Computed values

Task: estimate the rev-vdW-DF2 result for the surface reaction cyclo[C(CH$_{3}$)CH$_{2}$CH$_{2}$CH$_{2}$CH$_{2}$]* → cyclo[C(CH$_{3}$)CH$_{2}$CH$_{2}$CH$_{2}$CH]* + H* over the Si-terminated (210) facet of HfSi (axes b < c < a) (remark: this method missed its lab check).
Answer: reaction barrier measured from the adsorbed reactant 0.44 eV